According to r²SCAN, Sr2ScMg3Sn4 in P-4m2 has a D(E_F) of 0.30 per eV per atom.

At the r2SCAN+rVV10 level, CuCrTe4 in C2/m shows a D(E_F) of 0.23 per eV per atom.

At the r²SCAN level, Sc2ZrNi9 in P63/mmc shows a D(E_F) of 0.84 per eV per atom.

At the r²SCAN level, MnRhPtZn in F-43m shows a D(E_F) of 0.37 per eV per atom.